According to HSE06+D3, trigonal Li2ThP2 (lithium thorium phosphide) (space group No. 164) (remark: without LO-TO splitting) has a highest Γ-point phonon frequency of 420 cm⁻¹. According to DFT-r2SCAN, tetragonal LaAuAl3 intermetallic (space group No. 107) has a volume of 21 Å³ per atom. According to DFT-r2SCAN, orthorhombic LaAlSn intermetallic (space group No. 63) has a magnetic moment per atom of 0.0 μB per atom. At the DFT-r2SCAN level, hexagonal LaGa2 intermetallic (space group No. 191) shows an electrical resistivity due to phonon scattering at 300 K in the direction of highest conductivity, calculated with r²SCAN of 44.23 μΩ cm, a resistivity anisotropy ρ_max/ρ_min (r2SCAN) of 2.09, a phonon-limited resistivity at 77 K from the Ziman formula (r2SCAN) of 11.33 μΩ cm, a temperature coefficient of resistivity (TCR) due to electron-phonon scattering at 300 K, calculated with r2SCAN of 0.34 % per K, a Drude relaxation time at 300 K (r2SCAN) of 6.2 fs and a plasma energy ħω_p (r2SCAN) of 3.84 eV. According to DFT-r2SCAN, cubic BaTl intermetallic (space group No. 221) has a formation energy from the elements of -0.5 eV/atom. According to r2SCAN, of the electrons alone, at long wavelengths, BaCaTi2O6 (space group Amm2) has a refractive index of 2.198 and a Δn of 0.151. According to isotropic Eliashberg theory in PBEsol, cubic PdBiSb (palladium bismuth antimonide) (space group No. 198) has a Tc (isotropic Migdal–Eliashberg) of 0.1 K. According to a fit to the RPA's screening (on r2SCAN's bands), orthorhombic Cd2SiO4 (space group No. 70) has a range-separation parameter of 1.42 Å⁻¹.